Computed values

formula & system & functional & remark & result \\
\hline
substitutional fluorine impurity on a host site 2.3 Å below the stepped (10$\bar{1}$5) face of ruthenium & - & rev-vdW-DF2 & metastable, as the impurity lies over 1 eV lower away from the site & height h of F above the top atoms of the bare surface -2.98 angstrom; distance of F from the ideal lattice position 0.74 angstrom; F–Ru NN distance 2.14 angstrom; net Bader charge of F -0.66 e; maximum host-atom displacement 0.16 angstrom \\
hydroxylated bixbyite In$_2$O$_3$(111) (3.4 bridging OH nm⁻²) & reaction O-GaMe2* + H2O → O-GaMe(OH)* + CH4 (co-reactant's ligand exchange; following O-H* + GaMe3 → O-GaMe2* + CH4; the grafted Ga is bonded to one O and one OH of the surface), 1.78 nm² supercell & rev-vdW-DF2//r2SCAN+rVV10 & not checked against measurements & adsorption energy of the reactant before it reacts (negative values mean binding) -0.95 eV; overall reaction energy, from separated reactants to separated products -0.19 eV; reaction energy at the most stable site found, from separated reactants to separated products -1.08 eV; energy of reaction from isolated reactants to adsorbed products, before any product desorbs -0.33 eV; desorption energy of the gas-phase product 0.14 eV \\
one added water molecule (whole or as two hydroxyls) in amorphous In-Ga-Zn oxide (In:Ga:Zn = 10:1:1) & at a site beside a void where it rests at charge 0 as two hydroxyls, with O bonded to In at 2.15 Å, In at 2.17 Å, and O bonded to In at 2.22 Å, In at 2.23 Å, In at 2.25 Å, Fermi level at the conduction band minimum, against water vapour & HSE06 (relaxed in HSE06) & a learned potential made the glass; not checked against measurements, and a related check on crystals missed; without dispersion; one site in one model & charged-state formation energy (q = 0) -1.42 eV \\
single F atom adsorbed on Ti(0001) & - & transition-state theory on PBEsol & the same calculation in r2SCAN+rVV10 missed its lab check on barriers; the program warned about an electronic state & per-path rate constant for hopping in the lowest-barrier direction at 25 °C 6.2e+06 s⁻¹; per-path rate constant for hopping in the lowest-barrier direction at 100 °C 9.7e+07 s⁻¹; per-path rate constant for hopping in the lowest-barrier direction at 250 °C 2.2e+09 s⁻¹; per-path rate constant for hopping in the lowest-barrier direction at 400 °C 1.3e+10 s⁻¹ \\